Simulation summary

Calculations on PbMgSSe (space group R3m) with PBEsol yield a formation energy of -0.9 eV per atom.

Calculations on BiLiS2 (space group Amm2) with vdW-DF-C09 yield a formation energy of -0.8 eV per atom.

With r2SCAN, we obtain for MnP-type nickel monosilicide a formation energy of -0.5 eV per atom. In the lab, it shows a formation enthalpy of -89.9 kJ/mol (298 K).

With MACE-MPA-0 (machine-learned potential), we obtain for Ru3Sb (space group Pmmn) a formation energy of 0.1 eV per atom.

With PBEsol, we obtain for a two-dimensional structure of HgGeSe2 a formation energy of 0.0 eV per atom.

With r2SCAN, we obtain for Hg2Mg2S3Se (space group P3m1) a formation energy of -0.9 eV per atom.

Calculations on TlI-type tin(II) sulfide with PET-MAD-S 1.6 (machine-learned potential) yield a formation energy of -0.5 eV per atom. As measured, SnS (Pnma) has a formation enthalpy of -100 kJ/mol (298 K).

With PBE, we obtain for Cr2V2BP2 (space group P-62m) a formation energy of -0.5 eV per atom.

Calculations on ZrSi3C2Ge2 (space group P3m1) with RPBE (remark: doubtful: it includes the strain energy of another functional's geometry) yield a formation energy of 0.2 eV per atom.

Calculations on ordered In0.5Ga0.5Se (space group P63mc) with PET-OMat-S+D3(BJ) (machine-learned potential) yield a formation energy of -0.5 eV per atom.

With LDA, we obtain for MoWCr2N4 (space group P3m1) (P3m1 ordered phase, 4% dissimilar pairs) (remark: doubtful: it includes the strain energy of another functional's geometry) a formation energy of -0.8 eV per atom.

With PBE+U, we obtain for VPbY3O8 (space group Cmcm) a formation energy of -3.2 eV per atom.

With PBEsol, we obtain for C3Si5 (space group Amm2) a formation energy of 0.4 eV per atom.

With PBE+D3, we obtain for Sn5C3 (space group P-43m) a formation energy of 1.0 eV per atom.

With LAK, we obtain for rhombohedral B4C (space group R-3m) a formation energy of -0.1 eV per atom. As measured, it has a formation enthalpy of -71 kJ/mol, or -0.147 eV/atom (298 K).

Calculations on Hg4MgSeTe4 (space group I-4) with SevenNet-l3i5 (machine-learned potential) yield a formation energy of -0.3 eV per atom.

Calculations on ZnBe3SSe3 (space group R3m) with PBE yield a formation energy of -0.8 eV per atom.

With PET-OMat-S (machine-learned potential), we obtain for ZrAl3-type TlPd3 (space group I4/mmm) a formation energy of -0.2 eV per atom.

Calculations on Ta2ZrC3 (space group P-3m1) with SevenNet-0 (machine-learned potential) yield a formation energy of -0.8 eV per atom.

With SevenNet-0 (machine-learned potential), we obtain for HgPdCa2O4 (space group P4/mmm) a formation energy of -1.4 eV per atom.

With PBEsol, we obtain for CuSb4 (space group Ccce) a formation energy of 0.1 eV per atom.

With PBE+U, we obtain for Na6Fe5Ag2O10 (space group P1) a formation energy of -1.4 eV per atom.

With PBEsol, we obtain for MoWNbSi6 (space group Fmm2) a formation energy of -0.5 eV per atom.

With PBEsol, we obtain for PdCu2AuSn2 (space group I4mm) a formation energy of -0.2 eV per atom.